Calculated properties

We ran r²SCAN+rVV10 on one He atom in vitreous Na₂Si₂O₅ (at one cell's bottleneck, in a ring of 2 Na, 4 Si and 6 O atoms, centred 1.56 Å from the nearest atom of the undisturbed glass, closest contact He to Na 2.22 Å, at the transition state) (remark: a learned potential made the glass; bonds of the glass change) and found that its Bader atomic charge Q(He) is -0.03 e, its maximum host-atom displacement is 0.74 Å and its distortion energy of the glass matrix is 0.31 eV.

When an ordered monolayer of the phosphonic acid C18H39O3P (R-PO(OH)2 → RPO3H* + ½ H2, R = octadecyl) on bare Ru(0001) (3.17 molecules per nm², 1 per cell) is calculated with rev-vdW-DF2 (remark: this kind of calculation missed its lab check; such tilts were far too large), the tail tilt angle θ from the surface normal is 58 degrees.